DFT results

r2SCAN+D3(BJ) gives Hf<sub>2</sub>ZrSnS<sub>8</sub> [P1, No. 1] (Cm ordering) an energy difference ΔE with respect to the C2/m ordered configuration of 2.270 meV per atom.
vdW-DF predicts that Ca2Al2Se3Te2 [P-3m1] has a volume of 31 A^3/atom.